First-principles data

With r2SCAN meta-GGA, we obtain for Zr incorporated on the Pt sublattice (Zr(Pt)) (site 2 of 2) in TiAl3-type VPt₃ (1/27 substitution) a substitution energy of -1.39 eV.
With HSE06 hybrid DFT, we obtain for Bi substituting for W in hP12-WB2 (P63/mmc) (1 in 16) a substitution energy of 7.87 eV.
With vdW-DF-cx, we obtain for Hf substituting for Ti in Ti3Rh2In3 (P-62m) (1 in 9) (remark: doubtful: it includes the strain energy of another functional's geometry) a substitution energy of -0.06 eV.
Calculations on In incorporated on the Al sublattice (In(Al)) in zinc aluminum telluride (ZnAl₂Te₄) (P4̄2m, tetragonal) (1/8 substitution) with r2SCAN+rVV10 (remark: doubtful: it includes the strain energy of another functional's geometry) yield a substitution energy of 0.28 eV.
With GGA-PBEsol, we obtain for Lu incorporated on the Sc sublattice (Lu(Sc)) in ScCu₅ (F4̄3m, cubic) (1/4 substitution) a substitution energy of -0.07 eV.
With DFT-LDA, we obtain for Bi incorporated on the Ge sublattice (Bi(Ge)) in copper germanium sulphide (Cu₂GeS₃) (Imm2, orthorhombic) (1/5 substitution) (remark: doubtful: it includes the strain energy of another functional's geometry) a substitution energy of 0.88 eV.
With PET-OMat-S (machine-learned potential), we obtain for Rh incorporated on the Ni sublattice (Rh(Ni)) (next to 7 Al, 1 Cu and 6 Ni) in Ni₆CuAl₅ (C2/m, monoclinic) (1/12 substitution) a substitution energy of -0.60 eV.
With r2SCAN meta-GGA, we obtain for vanadium incorporated on the Ti sublattice (site 2 of 2) in CaTi₃Bi₄ (Fmmm, orthorhombic) (1/12 substitution) a substitution energy of 0.98 eV.
Calculations on Nb incorporated on the vanadium sublattice (Nb(V)) in 1T-vanadium(IV) selenide (P3̄m1, trigonal) (1/9 substitution) with r2SCAN+D3(BJ) yield a substitution energy of -0.45 eV.
With r2SCAN meta-GGA, we obtain for S incorporated on the O sublattice (S(O)) (4-fold site) in La₂ScPdO₆ (C2/m, monoclinic) (1/18 substitution) a substitution energy of 2.74 eV.
With r2SCAN meta-GGA, we obtain for Os incorporated on the Ru sublattice (Os(Ru)) in La₃Ru (Pnma, orthorhombic) (1/8 substitution) a substitution energy of 0.33 eV.
Calculations on Pd substituting for Cu (site 1 of 3) in AgCu3Al6 (P3m1) (1 in 12) with PET-OMAD-S (machine-learned potential) yield a substitution energy of -1.76 eV.
Calculations on Ni substituting for Ge (site 1 of 2) in Y8Ge5Te (I-4) (1 in 10) with SCAN (remark: doubtful: it includes the strain energy of another functional's geometry) yield a substitution energy of 1.67 eV.
With MS0, we obtain for S incorporated on the C sublattice (S(C)) in rock-salt titanium monocarbide (1/27 substitution) (remark: doubtful: it includes the strain energy of another functional's geometry) a substitution energy of -0.32 eV.
Calculations on In substituting for Pb in pyrite-type PbO2 (Pa-3) (1 in 8) with GGA-PBEsol yield a substitution energy of -0.21 eV.
With r2SCAN+rVV10, we obtain for Cr substituting for Pt in Li2PtH6 (Fm-3m) (1 in 8) a substitution energy of 4.92 eV.
Calculations on Zr incorporated on the Y sublattice (Zr(Y)) in YAu₈Al₂ (C2/m, monoclinic) (1/4 substitution) with r2SCAN meta-GGA yield a substitution energy of 1.45 eV.
With r2SCAN+D3(BJ), we obtain for Mg incorporated on the vanadium sublattice (Mg(V)) in monoclinic sodium hexafluorovanadate(III) (1/4 substitution) a substitution energy of -0.64 eV.
With PET-OMAD-S (machine-learned potential), we obtain for S incorporated on the Te sublattice (S(Te)) in GaBiTe₂ (R3̄m, rhombohedral) (1/14 substitution) a substitution energy of -0.10 eV.
With PET-OMat-S (machine-learned potential), we obtain for Se incorporated on the N sublattice (Se(N)) (site 2 of 3) in α-phosphorus(V) nitride (C2/c, monoclinic) (1/20 substitution) a substitution energy of 3.96 eV.
With BEEF-vdW, we obtain for Se incorporated on the Te sublattice (Se(Te)) (5-fold site) in La₄Te₇ (Cmm2, orthorhombic) (1/21 substitution) (remark: doubtful: it includes the strain energy of another functional's geometry) a substitution energy of -0.54 eV.
With rMS-RPBEl, we obtain for Cd incorporated on the Au sublattice (Cd(Au)) in Au₂ZnGa₂ (P6₃/mmc, hexagonal) (1/12 substitution) (remark: doubtful: it includes the strain energy of another functional's geometry) a substitution energy of 0.97 eV.
With SevenNet-0+D3(BJ) (machine-learned potential), we obtain for Bi substituting for Se in InGa3Te3Se (P3m1) (1 in 4) a substitution energy of 1.61 eV.
Calculations on Au incorporated on the Rh sublattice (Au(Rh)) in Mg₂RhAl₃ (R3̄m, rhombohedral) (1/4 substitution) with r2SCAN+rVV10 (remark: doubtful) yield a substitution energy of 1.40 eV.
Calculations on Cd incorporated on the Cu sublattice (Cd(Cu)) in BaLaCuO₄ (I4mm, tetragonal) (1/5 substitution) with GGA-PBEsol yield a substitution energy of 0.30 eV.
Calculations on Cl incorporated on the C sublattice (Cl(C)) in niobium gallium carbide MAX phase (1/8 substitution) with r2SCAN meta-GGA (remark: doubtful: the cell may not be fully relaxed) yield a substitution energy of 3.94 eV.
Calculations on Sc incorporated on the Nb sublattice (Sc(Nb)) in Zr₃NbCu₂ (P4/mmm, tetragonal) (1/4 substitution) with optB88-vdW (remark: doubtful: it includes the strain energy of another functional's geometry) yield a substitution energy of -0.01 eV.
With r2SCAN meta-GGA, we obtain for Sn substituting for P (next to 2 Nb and 4 Ta) in TaNbAsP (P1) (1 in 12) a substitution energy of 3.40 eV.
Calculations on Co incorporated on the Rh sublattice (Co(Rh)) in Rh₂In₉ (P2₁/c, monoclinic) (1/8 substitution) with PET-OMat-S (machine-learned potential) yield a substitution energy of 1.21 eV.
With HSE06 hybrid DFT, we obtain for Bi incorporated on the Sb sublattice (Bi(Sb)) in TiV₅Sb₂ (P4̄m2, tetragonal) (1/8 substitution) (remark: doubtful: it includes the strain energy of another functional's geometry) a substitution energy of 1.43 eV.
With GGA-PBEsol, we obtain for Pb substituting for In (site 1 of 2) in In4GaAlAs6 (C222) (1 in 8) (remark: doubtful: it relaxed to a cell whose proportions differ from the given one's by over 8%) a substitution energy of 1.13 eV.
With r2SCAN meta-GGA, we obtain for Ti incorporated on the W sublattice (Ti(W)) in TaW₂Mo₂ (R3̄m, rhombohedral) (1/14 substitution) a substitution energy of -0.29 eV.